Calculations on α-Ta3Ge with r2SCAN yield a magnetic moment per atom of 0.00 μB/atom.
With r2SCAN+rVV10, we obtain for TiCu2Cs2Se4 (P42/mcm, no. 132) a magnetic moment per atom of 0.00 μB/atom.